{"compound": "SiF4", "space_group": "I-43m", "method": "optB86b-vdW", "heat of formation [eV/atom]": -3.20}
{"compound": "orthorhombic Ta2VCAs", "space_group": "Cmcm, #63", "method": "DFT (PBE)", "volumetric mass density [g/cm^3]": 11.83, "E_compound − E_competing phases [meV/atom]": 41, "cohesive energy (E_coh) [eV/atom]": 7.04, "total density of states (TDOS) at EF [per eV per atom]": 0.60}
{"compound": "rhombohedral CsInO2", "space_group": "R-3m, #166", "method": "r²SCANh", "calculated band gap Eg [eV]": 3.59}
{"compound": "cubic SnMo4S8", "space_group": "F-43m, #216", "method": "DFT (r2SCAN)", "V/N [A^3/atom]": 18.8}